Computed values

We ran GGA-PBEsol on a (11-20) film of Ba3Au (about 14 Å thick) and found that its work function is 2.48 eV.
When TiV3B4 in Cm is calculated with MACE-MPA-0 (machine-learned potential), the volume is 9.5 Å³ per atom.
We ran r2SCAN meta-GGA on a N dopant on an O site (site 1 of 4) in HfW2RuO8 in Cmm2 (1 in 16) and found that its lattice constant a is 6.849 Å, its lattice constant b is 6.849 Å, its lattice constant c is 5.858 Å, its mean distance from the doped site to its 3 nearest neighbours is 2.027 Å and its change in volume per atom is 0.316 %.
When AuAl in P6_3/mcm is calculated with r²SCAN+SOC, the formation energy is -0.36 eV per atom. When AuAl (phase not stated) is measured, the formation enthalpy is -77.4 kJ/mol, or -0.401 eV/atom (assumed ordered).
When InGa2Al2Sb5 in Cm is calculated with HSE06 hybrid DFT, the volume is 30.2 Å³ per atom.
We ran DFT-LDA on a neutral Ga-on-As antisite (site 4 of 4) in Ga7P2As4Sb in Cm (42-atom cell, from the pure elements) (remark: doubtful: it includes the strain energy of another functional's geometry) and found that its formation energy is 1.83 eV.
When the (100) surface of SrPdZnGa2 in I-4m2 (4.4 Å film) is calculated with HSE06 hybrid DFT, the work function is 3.29 eV.
When the (10-10) surface of MgSc2N in P63/mmc (8.3 Å film) is calculated with DFT-LDA, the density of states within about 0.2 eV of the Fermi level is 0.952 states/eV per atom.
We ran GGA-PBEsol on a neutral H interstitial defect in MnNiCu2 in P4/mmm (32-atom cell, from the pure elements) and found that its formation energy is 0.03 eV.
We ran OFR2 on Ni3Si in Pm-3m and found that its density of states within about 0.4 eV of the Fermi level is 0.633 states/eV per atom.
When neutral Sr on the In site in SrMgIn2Al in I-4m2 (25-atom cell, from the pure elements) is calculated with DFT-LDA (remark: doubtful: it includes the strain energy of another functional's geometry), the formation energy is 1.91 eV.
When a P dopant on a Te site in NpTe in Pm-3m (1 in 16) is calculated with HISS, the net spin moment of the cell is 76.25 μB and the largest spin moment on one atom is 4.136 μB.
We ran WC on a Hf dopant on a Zn site in Cu2ZnGeTe4 in I-42m (1 in 4) and found that its calculated gap between filled and empty levels is 0.000 eV.
We ran r2SCAN meta-GGA on the PdAuSn6Sb2(100) surface in C2 (17.4 Å film) and found that its calculated band gap is 0.00 eV.
We ran WC on ordered Sr0.8Ca0.2O in I4/m (remark: doubtful: it includes the strain energy of another functional's geometry) and found that its formation energy is -3.00 eV per atom.
We ran DFT-LDA on a Re dopant on a Sc site in 2H-ScCuO2 (12.5% Re) and found that its calculated gap between filled and empty levels is 0.000 eV.
When Co2FeGe in Pm-3m is calculated with GGA-PBEsol, the volume is 11.3 Å³ per atom.
When the Ru2Ni(001) surface in Cmcm (4.2 Å film) is calculated with r2SCAN meta-GGA, the work function is 5.09 eV.
We ran GGA-PBEsol on Pt5Zn3 in Cmmm and found that its density of states within about 0.4 eV of the Fermi level is 0.510 states/eV per atom.
We ran PET-OMat-S (machine-learned potential) on a neutral Xe interstitial defect in Ti3TaC2 in R-3m (24-atom cell, from the pure elements) and found that its formation energy is 7.71 eV.
When the Ca3Al2O6(101) surface in I4/mmm (3.6 Å film) is calculated with WC (remark: doubtful: it includes the strain energy of another functional's geometry), the surface energy is 1.12 J/m².
When MnSe in R-3m is calculated with MS1 (remark: not the ground state), the spin polarisation near the Fermi level is 14.49 % and the largest spin moment on one atom is 4.265 μB.
We ran r2SCAN meta-GGA on LuRhSn in P31m and found that its lattice constant a is 7.549 Å and its lattice constant c is 3.650 Å.
When a Ni dopant on an Al site in LiCd2AlSe4 in I-4 (1 in 5) is calculated with r2SCAN meta-GGA, the net spin moment of the cell is 3 μB and the largest spin moment on one atom is 1.538 μB.